r²SCAN gives a two-dimensional crystal of SnPtS₄ (C2/m) (1-layer-thick film) an electron effective mass of 0.50 m_0.

optB88-vdW gives neutral Se on the S site (Se_S) (next to 3 Ta) in TaMoS₂Se₂ (P3m1) (pure-element reservoirs, 24-atom supercell) (remark: doubtful: it includes the strain energy of another functional's geometry) an energy of formation of 0.9 eV.